Calculated properties

DFT (PBEsol) predicts that RuFe$_{2}$AlC in P4/mmm (spins 120° spiral) has an average nearest-neighbor distance ⟨d$_{NN}$⟩ of 2.047 Å.
DFT (r2SCAN) gives Mo$_{3}$CAs in Cmcm (+1.5% biaxial strain in the (001) plane, other dimensions held) an average nearest-neighbor distance ⟨d$_{NN}$⟩ of 2.206 Å, a shortest Mo–X distance (X in the first shell) of 2.062 Å and a maximum distance from Mo to its first-shell neighbors of 2.140 Å.
DFT (r2SCAN) gives Ca$_{2}$NiN$_{2}$ in C2/m (+1% uniaxial strain along [010], other dimensions held) an average nearest-neighbor distance ⟨d$_{NN}$⟩ of 2.043 Å, a shortest Ni–X distance (X in the first shell) of 1.820 Å and a maximum distance from Ni to its first-shell neighbors of 1.900 Å.
hybrid DFT (HSE06) gives Cd$_{2}$HgZnTe$_{4}$ in Cm (+1.5% shear strain between [001] and [010]) an average nearest-neighbor distance ⟨d$_{NN}$⟩ of 2.751 Å, a shortest Hg–X distance (X in the first shell) of 2.822 Å and a maximum distance from Hg to its first-shell neighbors of 2.835 Å.
DFT (r2SCAN) gives WNb10 in C2/m (on the lattice of WMo10) an average nearest-neighbor distance ⟨d$_{NN}$⟩ of 2.716 Å and an average Nb-site bond length (8 nearest neighbors) of 2.732 Å.
DFT (PBEsol) gives MnFe$_{4}$Pt$_{3}$ in Pm (+2% biaxial strain in the (001) plane, other dimensions held) an average nearest-neighbor distance ⟨d$_{NN}$⟩ of 2.534 Å, a shortest Mn–X distance (X in the first shell) of 2.502 Å and a maximum distance from Mn to its first-shell neighbors of 2.750 Å.
DFT (r2SCAN) gives HfZrNbSb in I4/mmm (on the lattice of ZrTiNbSb) an average nearest-neighbor distance ⟨d$_{NN}$⟩ of 2.955 Å and an average Hf-site bond length (10 nearest neighbors) of 2.982 Å.
DFT (PBEsol) predicts that Ca$_{2}$Ni$_{3}$ in P$\bar{3}$m1 (on the lattice of Sr2Ni3) has an average nearest-neighbor distance ⟨d$_{NN}$⟩ of 2.464 Å and a mean first-shell distance ⟨R⟩ for the Ca site of 2.611 Å.
DFT (r2SCAN) predicts that In3Se in Imm2 (on the lattice of In3Te) has an average nearest-neighbor distance ⟨d$_{NN}$⟩ of 2.856 Å and an average Se-site bond length (10 nearest neighbors) of 3.507 Å.
rev-vdW-DF2 gives nickel gallium sulfide (NiGa$_{2}$S$_{4}$) in C2/m (-4.5% biaxial strain in the (001) plane, other dimensions held) an average nearest-neighbor distance ⟨d$_{NN}$⟩ of 2.262 Å, a shortest Ga–X distance (X in the first shell) of 2.232 Å and a maximum distance from Ga to its first-shell neighbors of 2.294 Å.
DFT (r2SCAN) predicts that Mg3TaAu4 in P4/mmm (on the lattice of Mg3HfAu4) has an average nearest-neighbor distance ⟨d$_{NN}$⟩ of 2.854 Å and an average Ta-site bond length (14 nearest neighbors) of 3.071 Å.
r2SCAN+rVV10 gives W$_{3}$S$_{2}$ in I4/mmm (on the lattice of Nb3S2) an average nearest-neighbor distance ⟨d$_{NN}$⟩ of 2.539 Å and a mean first-shell distance ⟨R⟩ for the W site of 2.666 Å.